{"compound": "WSi2C3(010) surface", "space_group": "Imm2, no. 44", "system": "19.1 Å film", "method": "DFT (r2SCAN)", "mean NN distance [Å]": 1.872, "geometric slab thickness excluding atomic radii [Å]": 17.76, "minimum interatomic distance [Å]": 1.758}
{"compound": "Ag2GeSiS4", "space_group": "Pmn21", "system": "(110) surface, 10.3 Å film", "method": "DFT (r2SCAN)", "mean NN distance [Å]": 2.258, "geometric slab thickness excluding atomic radii [Å]": 9.881, "minimum interatomic distance [Å]": 2.079}
{"compound": "TaRh2", "space_group": "Cmmm", "system": "(100) surface, 5.8 Å film", "method": "DFT (r2SCAN)", "mean NN distance [Å]": 2.643, "geometric slab thickness excluding atomic radii [Å]": 3.994, "minimum interatomic distance [Å]": 2.582}
{"compound": "YbNiAl(10-10) surface", "space_group": "P-62m, no. 189", "system": "22.8 Å film", "method": "DFT (r2SCAN)", "mean NN distance [Å]": 2.636, "geometric slab thickness excluding atomic radii [Å]": 22.54, "minimum interatomic distance [Å]": 2.459}
{"compound": "Au2Ag3Zn6(100) surface", "space_group": "C2/m, no. 12", "system": "6.2 Å film", "method": "DFT (r2SCAN)", "mean NN distance [Å]": 2.589, "geometric slab thickness excluding atomic radii [Å]": 4.509, "minimum interatomic distance [Å]": 2.538}
{"compound": "Ga5NPAs3", "space_group": "Cm", "system": "(010) surface, 5.7 Å film", "method": "hybrid DFT (HSE06)", "mean NN distance [Å]": 2.201, "geometric slab thickness excluding atomic radii [Å]": 4.509, "minimum interatomic distance [Å]": 1.868}
{"compound": "Fe2TlS2(100) surface", "space_group": "I4/mmm, no. 139", "system": "7.3 Å film", "method": "DFT (PBEsol)", "mean NN distance [Å]": 2.283, "geometric slab thickness excluding atomic radii [Å]": 5.916, "minimum interatomic distance [Å]": 2.097}
{"compound": "SrPdAgSi2(100) surface", "space_group": "I-4m2, no. 119", "system": "6.5 Å film", "method": "DFT (r2SCAN)", "mean NN distance [Å]": 2.586, "geometric slab thickness excluding atomic radii [Å]": 4.819, "minimum interatomic distance [Å]": 2.355}
{"compound": "V4Ru4Ni5", "space_group": "I4/m", "system": "(100) surface, 13.8 Å film", "method": "DFT (r2SCAN)", "mean NN distance [Å]": 2.392, "geometric slab thickness excluding atomic radii [Å]": 12.89, "minimum interatomic distance [Å]": 2.208}
{"compound": "LaAgOSe(101) surface", "space_group": "P4/nmm, no. 129", "system": "11.2 Å film", "method": "hybrid DFT (HSE06)", "mean NN distance [Å]": 2.492, "geometric slab thickness excluding atomic radii [Å]": 9.906, "minimum interatomic distance [Å]": 2.199}
{"compound": "TiVO4", "space_group": "C2221", "system": "(110) surface, 9.2 Å film", "method": "DFT (r2SCAN)", "mean NN distance [Å]": 1.780, "geometric slab thickness excluding atomic radii [Å]": 8.787, "minimum interatomic distance [Å]": 1.685}
{"compound": "Ag2TeI4(100) surface", "space_group": "I4/m, no. 87", "system": "16.0 Å film", "method": "DFT (r2SCAN)", "mean NN distance [Å]": 2.820, "geometric slab thickness excluding atomic radii [Å]": 15.67, "minimum interatomic distance [Å]": 2.734}
{"compound": "CdGa4Bi4S(010) surface", "space_group": "R3m, no. 160", "system": "8.9 Å film", "method": "DFT (r2SCAN)", "mean NN distance [Å]": 2.625, "geometric slab thickness excluding atomic radii [Å]": 7.452, "minimum interatomic distance [Å]": 2.245}
{"compound": "Co2ZrGe2(100) surface", "space_group": "I4/mmm, no. 139", "system": "7.5 Å film", "method": "DFT (r2SCAN)", "mean NN distance [Å]": 2.382, "geometric slab thickness excluding atomic radii [Å]": 6.137, "minimum interatomic distance [Å]": 2.246}
{"compound": "Ca6NiSb2(10-10) surface", "space_group": "P-62m, no. 189", "system": "7.1 Å film", "method": "DFT (r2SCAN)", "mean NN distance [Å]": 3.055, "geometric slab thickness excluding atomic radii [Å]": 5.671, "minimum interatomic distance [Å]": 2.918}
{"compound": "PdNiSn4(010) surface", "space_group": "P21/c, no. 14", "system": "10.4 Å film", "method": "DFT (r2SCAN)", "mean NN distance [Å]": 2.589, "geometric slab thickness excluding atomic radii [Å]": 9.043, "minimum interatomic distance [Å]": 2.512}